{"compound": "otherwise H-covered Si(001)-2×1 with unrebonded SB steps", "system": "reaction AsH2* + H* → AsH* + H2(g) (elimination from an adsorbed fragment; the group's H leaves with the other site's H, and its As atom bonds to that site) at two neighbouring atoms of a step's edge (Si-AsH2 and Si-H), 4.73 nm² cell", "method": "rev-vdW-DF2//r2SCAN+rVV10", "remark": "not checked against measurements", "reaction energy (to the separated products) [eV]": 0.78, "reaction energy (to the adsorbed products, before desorption) [eV]": 0.71, "desorption energy of the gaseous product [eV]": 0.07}
{"compound": "the aqueous cleavage of the Hf-N bond of Hf(OH)3-NHHf(OH)3 (a cluster model of the oxidised surface of a nitride of Hf) by HF2⁻", "system": "3 further explicit waters, etchant at 1 mol/L, a path on which the metal first binds the new group", "method": "ωB97M-V/SMD//B3LYP-D4", "remark": "this method missed its lab check; the metal has fewer neighbors than in many solids, so may react far more easily than its film; the metal may hold too few waters; ωB97M-V's barriers on metals are below measured ones; forms with a further bridge, which can be much lower, were left out", "Gibbs energy barrier at 25 °C (largest rise from the reactants or any minimum reached first, even off the path) [kJ/mol]": 96.5, "log10 of the Eyring rate per bond in s⁻¹ (25 °C, 1 mol/L of etchant)": -4.1}
{"compound": "initially bare amorphous Al2O3, after replacing 7.2 O per nm² by 2 Cl each", "system": "1.11 nm² cell", "method": "r2SCAN+rVV10", "remark": "a rebuilt layer, which a real surface needn't reach; from a provisional projection; one patch of a glass that a learned potential made", "mean Cl-Al ICOHP (added Cl bonded to 2 Al) [eV]": -4.57, "mean Cl-Al bond order ICOBI (added Cl bonded to 2 Al)": 0.53}
{"compound": "clean (100) surface of TiN", "system": "N atom (bonded to 2 C and Hf) of intact adsorbed Hf(NMe2)4, coverage 0.86 per nm²", "method": "RPBE ΔSCF on r2SCAN+rVV10 geometries", "remark": "its lab check passed, but had no case like this; the hole is probably overscreened in this small cell; a charge-transfer final state, so the main line may lie higher", "core-level N 1s binding energy (from the Fermi level, calibrated to one measured line) [eV]": 398.84, "core-level N 1s binding-energy shift (relative to the substrate's own line) [eV]": 1.62}
{"compound": "gaseous ZrCl(OMe)", "system": "name: chloro(methoxo)zirconium", "method": "r2SCAN-D4//ωB97X-D3(BJ)", "remark": "not checked against measurements; a ground state's spin is unsure; not a one-electron transition, so may not be a spectrum's first strong band", "vertical ionization energy [eV]": 6.84}
{"compound": "OH-terminated amorphous Ta2O5 (4.7 OH nm⁻²)", "system": "reaction O-H* + HfCp2Cl2 → O-Hf(C5H5)Cl2* + CpH (HfCp2Cl2 = dichlorobis(cyclopentadienyl)hafnium), 1.27 nm² cell", "method": "optB88-vdW//r2SCAN+rVV10", "remark": "not checked against measurements; one patch of a glass that a learned potential made; the slab has a lower form", "reaction energy (from the separated reactants to the adsorbed products) [eV]": -1.67, "reaction energy (from the separated reactants to the separated products) [eV]": -0.97, "desorption energy of the gaseous product [eV]": 0.70}
{"compound": "loss of the cyclic CH2CHCHCHCHCH ligand from adsorbed Ru(cyclo-CH2CHCHCHCHCH) to the Ru(10-15) surface, leaving Ru*", "method": "rev-vdW-DF2", "remark": "DFT didn't follow the whole path", "Ru-C distance in the transition state (breaking bond) [Å]": 3.00, "magnitude of the transition state's imaginary frequency (rigid slab) [cm-1]": 21, "net Bader charge on the adsorbate in the transition state [e]": -0.54, "zero-point correction to the forward barrier [eV]": -0.08}
{"compound": "isolated S⁰–Sc⁰ atom pair", "system": "lowest electronic state found, spin-unrestricted", "method": "scalar-relativistic MP2", "remark": "less sure, as one determinant describes the pair poorly; unlike r2SCAN's", "net number of unpaired spins (1.1 Å apart)": 3}
{"compound": "gas-phase reaction ScBr3 + H2O → ScBr2(OH) + HBr", "method": "transition-state theory on ωB97M-V//PBE0-D3(BJ)", "remark": "not checked against measurements; the saddle lies below the separated products; the reactants first form a complex; the barrier from the reactants' complex may be much higher", "log10 of the rate per molecule in s⁻¹ under 100 Pa of the co-reactant (200 °C)": 5.3, "log10 of the rate per molecule in s⁻¹ under 100 Pa of the co-reactant (300 °C)": 5.7, "log10 of the rate per molecule in s⁻¹ under 100 Pa of the co-reactant (400 °C)": 5.8}
{"compound": "Bi-doped Ge (Fd-3m, 2.0×10²⁰ cm⁻³, 0.463 at.% substitutional Bi)", "system": "periodic array of neutral dopants, at the undoped r2SCAN lattice, no spin-orbit coupling, conduction band edge taken at L", "method": "r²SCAN", "remark": "not checked against measurements", "shift of the valence band edge on doping (aligned at the host's cores) [eV]": -0.014, "spectral weight kept by the valence band edge [%]": 100, "share of the valence band edge on Bi [%]": 0.6, "shift of the conduction band edge on doping (aligned at the host's cores) [eV]": -0.030, "spectral weight kept by the conduction band edge [%]": 98, "share of the conduction band edge on Bi [%]": 1.1}
{"compound": "amorphous In-Ga-Zn oxide (In:Ga:Zn = 3:1:1)", "system": "O atom (bonded to 3 In and 1 Zn; 3.67 Å from the defect) at an O vacancy holding one H (charge +1; as H on metal; the missing O was bonded to 2 In and 2 Zn; nearest metals Zn at 2.0 Å, In at 2.1 Å, In at 2.4 Å, Zn at 2.6 Å and Zn at 3.1 Å)", "method": "r²SCAN", "remark": "such values missed their lab check; a learned potential made the glass", "quadrupole coupling C_Q of ¹⁷O [MHz]": -1.94, "field-gradient asymmetry η": 0.70}
{"compound": "amorphous In-Ga-Zn-O (In:Ga:Zn = 5:1:6)", "system": "O atom (bonded to 2 In and 2 Zn; 3.49 Å from the defect) at interstitial H (charge +1; as a hydroxyl; nearest metals Zn at 2.2 Å, Zn at 2.3 Å, Zn at 2.4 Å, In at 2.8 Å and In at 2.9 Å)", "method": "r²SCAN", "remark": "such values missed their lab check; a learned potential made the glass", "quadrupole coupling C_Q of ¹⁷O [MHz]": -2.57, "field-gradient asymmetry η": 0.30}
{"compound": "monoclinic ZrO2", "space_group": "P21/c", "system": "P on Zr's site", "method": "r2SCAN with HSE06 band edges", "remark": "the host's gap may be too narrow; this method missed its lab check", "transition level above valence band (+1/-1) [eV]": 3.22, "transition level below conduction band (+1/-1) [eV]": 1.99}
{"compound": "bare (110) face of tungsten", "system": "reaction [C2H6N]* + Hf(MeCp)2Me(OMe) → Me* + [C2H6N]Hf(MeCp)2(OMe) (Hf(MeCp)2Me(OMe) = methoxo(methyl)bis(methylcyclopentadienyl)hafnium) at a full inhibitor layer of bis(dimethylamino)dimethylsilane (bound by SiMe2(NMe2)2 → SiC4H12N* + C2H6N*; 1.3 per nm²), 1.48 nm² cell", "method": "r2SCAN+rVV10", "remark": "not checked against measurements; from a constrained structure, not a true saddle", "transition-state energy (relative to the separated reactants) [eV]": 2.01, "activation barrier (from the adsorbed state) [eV]": 2.80}
{"compound": "perovskite superlattice with SrTiO3 and LaAlO3 layered parallel to the (001) plane", "system": "3 and 1 cation planes in turn, stress-free, space group P4bm, pseudocubic axes a ≤ b, single domain at 0 K and fixed strain", "method": "LDA", "remark": "the same calculation in r2SCAN+rVV10 missed its lab check; omits the quantum motion that keeps real SrTiO3 non-polar", "mean static permittivity": 85.6, "static permittivity normal to the layers": 37.8, "static permittivity along a": 109, "static permittivity along b": 109, "static permittivity along c": 37.8}
{"compound": "interstitial oxygen in amorphous indium gallium zinc oxide (In:Ga:Zn = 1:3:2)", "system": "mean over sites, Fermi level at the conduction band minimum, against ½O2", "method": "HSE", "remark": "a learned potential made the glass; not checked against measurements, and a related check on crystals missed", "formation energy (charge 0) [eV]": 1.02, "formation energy (charge -2) [eV]": -1.54}
{"compound": "GaP(110) (clean surface)", "system": "reaction AsH3(g) → AsH2* + H* (dissociative adsorption; AsH2 goes to the Ga atom and H to the P atom) at two bonded surface atoms (bare Ga and bare P), 1.25 nm² cell", "method": "r2SCAN+rVV10", "length of the new As-Ga bond in the product [Å]": 2.43, "length of the new H-P bond in the product [Å]": 1.42}
{"compound": "O vacancy close to the Ge(001)/GeO2 interface", "system": "0.6 Å into the amorphous GeO2 from interface 1, total charge 0, reaction: Ge-Ge + H2O → Ge-OH + H-Ge", "method": "r²SCAN", "remark": "one path at one site in one model; an end point may not be fully relaxed; may include a change elsewhere in the stack; the path dips below its start; only H's modes are counted, with one too many at the saddle; not checked against measurements", "zero-point correction to the forward barrier (with hydrogen) [eV]": -0.025, "zero-point correction to the forward barrier (with deuterium) [eV]": -0.018, "zero-point correction to the reverse barrier (with hydrogen) [eV]": 0.086, "zero-point correction to the reverse barrier (with deuterium) [eV]": 0.061, "zero-point correction to the reaction energy (with hydrogen) [eV]": -0.111, "zero-point correction to the reaction energy (with deuterium) [eV]": -0.079}
{"compound": "low-density a-InGaZnO4 (ρ = 5.24 g/cm³)", "system": "O atom (bonded to 2 In, 1 Ga and 1 Zn; 3.17 Å from the defect) (the lower in shift of 2 such) at an O vacancy (charge +2; the missing O was bonded to 2 Ga and 1 Zn; nearest metals Zn at 2.3 Å, Ga at 2.5 Å, Ga at 2.7 Å, In at 3.3 Å and Ga at 3.8 Å)", "method": "r²SCAN", "remark": "not checked against measurements; a learned potential made the glass; includes a lasting rearrangement of the glass; without the cell's charged background, about 0.2 eV higher per unit of positive charge; with the core hole its sign may differ", "initial-state O 1s binding-energy shift (relative to its element's mean in the defect-free film) [eV]": 0.23, "initial-state O 1s binding-energy shift (relative to the same atom without the defect) [eV]": 0.22}
{"compound": "zinc-blende AlP", "system": "Mo substituting for Al, charge +1, 2 unpaired electrons, no free-carrier scattering, 1e20 defects/cm³", "method": "PBEsol (partly with r2SCAN force constants) + T-matrix and Boltzmann transport", "remark": "the same calculation in r2SCAN missed its lab check on dopants that give free carriers; the defect's scattering is probably a little low; leaves out scattering by the defect's spin or reorientation", "lattice thermal conductivity at 300 K (free paths limited by boundaries to 20 nm) [W/(m K)]": 9.00, "lattice thermal conductivity at 300 K (free paths limited by boundaries to 100 nm) [W/(m K)]": 16.8, "lattice thermal conductivity at 300 K (free paths limited by boundaries to 1000 nm) [W/(m K)]": 26.8}
{"compound": "amorphous In-Ga-Zn-O (In:Ga:Zn = 1:3:6)", "system": "O atom (neighbours Ga at 1.88 Å (which has 4 O), Ga at 1.89 Å (4 O), Ga at 2.30 Å (4 O); 5.26 Å from the defect) at an O vacancy holding one H (charge 0; as H on metal; the missing O was bonded to 1 Ga and 3 Zn; nearest metals Zn at 1.5 Å, Ga at 2.1 Å, Zn at 2.6 Å, Zn at 3.1 Å and Ga at 3.2 Å)", "method": "r²SCAN", "remark": "a learned potential made the glass; this form is never the stable one in HSE06", "net s spin on the atom (in its PAW sphere) [electrons]": 0.009, "net p spin on the atom (in its PAW sphere) [electrons]": 0.086}
{"compound": "amorphous SiO2 with a surface OH density of 4.1 nm⁻²", "system": "S atom (in a molecule with no bond to the surface; bonded to H and C; accepting an H bond from O) of intact adsorbed EtSH, coverage 0.69 per nm²", "method": "HSE06 ΔSCF on r2SCAN+rVV10 geometries", "remark": "not checked against measurements; one small patch, and a learned potential made the glass; the surface is metastable, as it has a lower form", "core-level S 2p3/2 binding-energy shift (relative to S bonded to H and C in gaseous EtSH) [eV]": -0.08}
{"compound": "few-layer WSe2 (5 layers, AbA CaC AcA CaC AbA stacking order)", "system": "sites lettered from the bottom, anions in capitals", "method": "LDA", "remark": "not checked against measurements; the LDA lacks long-range dispersion", "interlayer binding energy (per interface) [meV/Å²]": 12.92}
{"compound": "gaseous YCl3(AsH3)", "system": "name: (arsine)trichloroyttrium", "method": "ωB97X-D3(BJ)", "zero-point energy [eV]": 0.763, "lowest harmonic wavenumber [cm-1]": 26, "highest harmonic wavenumber [cm-1]": 2360}